* Ti₅Ge₃ (P3̄1m): optB88-vdW near-Fermi-level density of states (DOS, window half-width ≈ 0.4 eV) 0.785 states/eV per atom